Task: estimate the DFT (PBEsol) result for a (11-20)-oriented surface of hexagonal Zr4C2TeSe (P-6m2) (3.5 Å film).
Answer: calculated E_gap 0.0 eV

Task: estimate the DFT (PBEsol) result for a (010)-oriented surface of monoclinic intermetallic Fe2Pt2PdNi (Cm) (7.6 Å film).
Answer: magnetic moment per atom 1.3 Bohr magnetons per atom